Calculated properties

| Formula | Symmetry | Case | Functional | Remark | Substitution energy E_sub [eV] |
|---|---|---|---|---|---|
| Al3GaInN5 | Cm | O_N (next to 2 Al, 1 Ga and 1 In), substituted fraction x = 1/15 | optPBE-vdW | doubtful: it includes the strain energy of another functional's geometry | -1.39 |
| SnZnCu2S4 | I-4 | Bi_Cu (site 1 of 2), substituted fraction x = 1/10 | MACE-MPA-0 (machine-learned potential) | - | 1.76 |
| spinel Ga2ZnO4 | - | Se_Zn, substituted fraction x = 1/4 | vdW-DF-C09 | doubtful: it includes the strain energy of another functional's geometry | 5.15 |
| HfSe3 | P21/m | In_Se (site 2 of 3), substituted fraction x = 1/24 | rVV10 | doubtful | 0.05 |